First-principles data

crystal	case	functional	remark	result
α-cristobalite SiO2(101) with 4.9 single silanols per nm²	O atom (in C3H10HfNO2; bonded to H and Hf; accepting an H bond from O; one of 2 alike) of the adsorbed product of the step O-Hf(NEtMe)2(OH)* + H2O → O-Hf(NEtMe)(OH)2* + HNEtMe (earlier: Hf(NEtMe)4 binds at O-H and loses NEtMe as HNEtMe, then H2O replaces the grafted group's NEtMe with OH, releasing HNEtMe), coverage 0.61 per nm²	r2SCAN+rVV10	the product may have lower forms	bond length O-H 0.96 Å; bond length O-Hf 2.03 Å; hydrogen-bond length from H to its acceptor (accepted from O) 1.80 Å; height above the adsorbate-free surface's top heavy atom 1.4 Å
surface-hydroxylated (0001) α-Al2O3 (areal density of bridging OH = 15.3 nm⁻²)	surface O atom (bonded to H and Al, and to Nb of the adsorbate; donating 2 H bonds to O; 0.4 Å above the adsorbate-free surface's top heavy atom) beside intact adsorbed NbF5, adsorbed at an areal density of 0.73/nm²	r2SCAN+rVV10	a bond of the surface opens	bond length O-H 1.00 Å; bond length O-Al 1.96 Å; bond length O-Nb (to the adsorbate) 2.12 Å; shortest hydrogen-bond length from H to its acceptor (donated to O) 1.89 Å